Computed values

1. 2H-aluminum nitride, defect pair of C incorporated on the N sublattice and Ga incorporated on the Al sublattice, charge 0, spin 1/2, about C1 symmetry, nucleus: C with 1 Ga at 1.93 Å and 3 Al at 1.94 to 2.04 Å, part of the defect and with the most spin: hybrid DFT (HSE06) principal ¹³C hyperfine coupling constant of smallest magnitude -32.3 MHz, ¹³C hyperfine principal value A$_{2}$ (intermediate in magnitude) -32.6 MHz, ¹³C hyperfine tensor eigenvalue with the largest absolute value 135 MHz, core spin-polarisation contribution to the ¹³C Fermi contact term -62.5 MHz
2. the reaction CH3OH* → CH2OH* + H* on Ru(0001) precovered with 0.6 cymene per nm², 1.59 nm² cell, cymene: p-cymene: rev-vdW-DF2 (remark: this method missed its lab check on clean surfaces' barriers) intrinsic activation energy of the surface step, from the adsorbed reactant 0.67 eV, reverse barrier referenced to the products adsorbed separately 0.91 eV